{"compound": "(111) surface of silver at 1 Pa and 25 °C", "method": "PBE", "remark": "counted from water less hydrogen", "energy of oxygen in the adsorbed state [eV]": 2.21}